Simulation summary

Crystal  Space group  Functional  r2SCAN Eg w/ SOC [eV]
K3Y2ScS6  #12  r2SCAN + spin-orbit coupling  2.45
PtGeS3  C2/m  r2SCAN + spin-orbit coupling  1.31
C4H2OS4  #14  r2SCAN + spin-orbit coupling  2.55
RbGe3NbO9  #188  r2SCAN + spin-orbit coupling  3.98
In3PaF8  Pm-3m  r2SCAN + spin-orbit coupling  2.15
LiBa4Bi3O12  Im-3m  r2SCAN + spin-orbit coupling  1.01
C4H7N5O  #2  r2SCAN + spin-orbit coupling  2.92
Zn2SiF8  #12  r2SCAN + spin-orbit coupling  5.48
C8H13NO5S  #36  r2SCAN + spin-orbit coupling  3.73
MgHfSe3  #36  r2SCAN + spin-orbit coupling  1.59
Li2HgGeF8  #12  r2SCAN + spin-orbit coupling  3.50
C14H7NaO8  P-1  r2SCAN + spin-orbit coupling  2.09
Cu2TiSe3  #11  r2SCAN + spin-orbit coupling  0.27
YPSe4  #2  r2SCAN + spin-orbit coupling  1.47
RbAgCeCl6  #163  r2SCAN + spin-orbit coupling  0.67
HgC4N3H5Cl2  #11  r2SCAN + spin-orbit coupling  2.85